Computed values

Zn diffusion along the Σ9 (221)[1-10] symmetric tilt grain boundary in fcc Cu by RPBE (remark: the same calculation in r2SCAN missed its lab check) → segregation energy from the energetically most favorable site in bulk copper (negative if exothermic) -0.05 eV